Simulation summary

When NaN3 (space group R-3m) is calculated with HSE06, the formation energy is 0.0 eV per atom. As measured, NaN3 (R-3m) has a formation enthalpy of 21.25 kJ/mol (298 K).

We ran r2SCAN on Ni2Be9B (space group R3m) and found that its formation energy is -0.2 eV per atom.

When CdSO4 (space group Cmcm) is calculated with r2SCAN, the formation energy is -1.5 eV per atom. Experimentally, CdSO4 (Pmn21) has a formation enthalpy of -926.17 kJ/mol, or -1.5999 eV/atom (298 K).

When MnNpF6 (space group I4/m) is calculated with r2SCAN+U, the formation energy is -3.6 eV per atom.

When cesium metaphosphate (space group P2_1) is calculated with r2SCAN+rVV10, the formation energy is -2.5 eV per atom. Measurements on CsPO3 (phase not stated) find a formation enthalpy of -296.7 kcal/mol (298 K).

We ran r2SCAN on Ti3Fe3CoAl (space group R3m) and found that its formation energy is -0.3 eV per atom.

We ran r2SCAN+rVV10 on Ag2S4O13 (space group P1) and found that its formation energy is -1.1 eV per atom.

We ran r2SCAN on yttrium indium oxide (space group P6_3/mmc) and found that its formation energy is -2.8 eV per atom.